First-principles data

| Formula | System | Theory | Remark | Mole fraction in the saturated vapor at a total pressure of 1 Torr |
|---|---|---|---|---|
| gaseous Al2(C8H15N2)2(Et)4 in the saturated vapor over solid Al2(C8H15N2)2(Et)4 (C8H15N2 has SMILES CCC(C)N=C1CCC[N-]1) | molecular crystal, space group P21/c, 2 formula units per primitive cell | rev-vdW-DF2 | this method missed its lab check on differences between like compounds; melting and decomposition are ignored; this method overstates metal-organics' vapor pressures, on average over tenfold; this functional's sublimation energies depend on the pseudopotentials | 8.6e-05 |
| gaseous HgI2 in the saturated vapor over solid HgI2 | sheet structure in P42/nmc, primitive cell of 2 formula units | rev-vdW-DF2 | this method missed its lab check on differences between like compounds; melting and decomposition are ignored; the volume may be wrong, to judge by measurements; this functional's sublimation energies depend on the pseudopotentials | 1 |
| gaseous AlC8H22N3 in the saturated vapor over solid Al2(NHtBu)2(NMe2)4 | molecular crystal, space group P21/c, Z = 2 in the primitive cell | rev-vdW-DF2 | this method missed its lab check on differences between like compounds; melting and decomposition are ignored; this method overstates metal-organics' vapor pressures, on average over tenfold; this functional's sublimation energies depend on the pseudopotentials | 1.4e-06 |
| gaseous Ag3(C5HF6N2)3 in the saturated vapor over solid Ag3(C5HF6N2)3 (C5HF6N2 has SMILES FC(F)(F)c1cc(C(F)(F)F)[n-]n1) | molecular crystal, P$\bar{1}$, Z = 2 (primitive cell), ordered model of the disordered structure | r²SCAN-D4//rev-vdW-DF2 | the same calculation in rev-vdW-DF2 missed its lab check on differences between like compounds; melting and decomposition are ignored; this method overstates metal-organics' vapor pressures, on average over tenfold; a very soft mode may overstate the entropy and pressure | 1 |